First-principles data

We ran DFT-LDA on wurtzite-type AlN doped with zinc on 4.17% of the cation sites and oxygen on 4.17% of the anion sites (0 GPa, Al46Zn2N46O2 quasirandom supercell, single configuration) (remark: the same calculation in r2SCAN+rVV10 missed its lab check) and found that its high-frequency dielectric constant perpendicular to the c axis is 4.45 and its ε_zz^∞ (z ∥ c) is 4.67.

When Mg/Si co-substituted wurtzite AlN with cation-site fractions of 8.33% Mg and 8.33% Si ((0001) epitaxial film, -3% biaxial strain, alloy modeled by one Al40Mg4Si4N48 SQS) is calculated with DFT (r2SCAN) (remark: the same calculation in r2SCAN+rVV10 missed its lab check), the high-frequency dielectric constant perpendicular to the c axis is 4.14 and the ε_zz^∞ (z ∥ c) is 4.41.

We ran hybrid DFT (HSE06) on wurtzite AlN doped with La (16.7% of all cation sites), with the dopants restricted to alternating c-planes (fully relaxed Al40La8N48 supercell) (remark: the same calculation in r2SCAN+rVV10 missed its lab check) and found that its high-frequency dielectric constant perpendicular to the c axis is 5.01 and its ε_zz^∞ (z ∥ c) is 4.90.

We ran r²SCAN+rVV10 on wurtzite AlN doped with Sc (41.7% of all cation sites), with the dopants restricted to alternating c-planes (fully relaxed Al28Sc20N48 supercell) (remark: this method missed its lab check) and found that its high-frequency dielectric constant perpendicular to the c axis is 5.24 and its ε_zz^∞ (z ∥ c) is 5.26.